Computed values

r²SCAN gives Ta2CoIrGe2 [Pmc21] (+1.2% biaxial strain in the (100) plane) a calculated band gap of 0.00 eV.

HSE06+D3 gives GeBr3 [R-3] a calculated band gap of 3.89 eV.

PBEsol predicts that MgZn3Hg2S2Se4 [Cm] has a calculated band gap of 0.49 eV.

HSE06 predicts that V2MoO6 [P-31m] has a calculated band gap of 0.00 eV.

N12 predicts that In2Al4N3P3 [P3m1] has a calculated band gap of 0.00 eV.

HSE06 predicts that Ir6Cu3AlIn2 [C2/m] has a calculated band gap of 0.00 eV.

HSE06 predicts that ZrPtSi3 [P2/m] (on the lattice of ZrNiSi3) has a calculated band gap of 0.00 eV.

r2SCAN+rVV10 gives germane (GeH4) [C2/c] a calculated band gap of 1.48 eV.

optB88-vdW gives Mg4La2AuAg [Amm2] a calculated band gap of 0.00 eV.

rVV10 predicts that Ru2Co2Ag [I4mm] has a calculated band gap of 0.00 eV.

r2SCAN+rVV10+SOC predicts that Ru2Ni3Al3Si2 [Amm2] has a calculated band gap of 0.00 eV.

optB88-vdW gives In5Te6 [C2/m] a calculated band gap of 0.00 eV.

r2SCAN+SOC predicts that LaIrPd [Imma] (+1.5% biaxial strain in the (001) plane) has a calculated band gap of 0.00 eV.

LDA predicts that CaTiIrAl [P4/nmm] has a calculated band gap of 0.00 eV.

OFR2 gives LaCr4Se8 [R-3m] (no spin) a calculated band gap of 0.00 eV.

PBEsol predicts that Mo2In2C [P63/mmc] (+1% biaxial strain in the (0001) plane) has a calculated band gap of 0.00 eV.